Calculated properties

An O atom (bonded to 1 In, 1 Ga and 1 Zn; 2.44 Å from the defect) at an O vacancy (charge 0; the missing O was bonded to 2 Ga and 1 Zn; nearest metals Ga at 1.4 Å, Ga at 1.5 Å, Zn at 2.8 Å, In at 2.9 Å and In at 3.4 Å) in amorphous form of InGaZnO4 was studied in LAK on r2SCAN geometries (remark: such values missed their lab check; a learned potential made the glass; includes a lasting rearrangement of the glass), where its quadrupole coupling C_Q of ¹⁷O equals 5.35 MHz.